When *CCHCH2CCCH2CHC → *CCHCH2CCCHCHC + *H over Rh(211) is calculated with harmonic transition-state theory on r²SCAN+rVV10//rev-vdW-DF2 (remark: the same calculation in rev-vdW-DF2 missed its lab check on barriers; the slab's lower magnetic state isn't used), the log₁₀ of the forward rate constant k_f (s⁻¹) at 200 °C is 8.8, the log₁₀ of the forward rate constant k_f (s⁻¹) at 300 °C is 9.6, the log₁₀ of the forward rate constant k_f (s⁻¹) at 400 °C is 10.1 and the log10 k_b (s⁻¹ per site, unit coverages) at 300 °C is 3.1.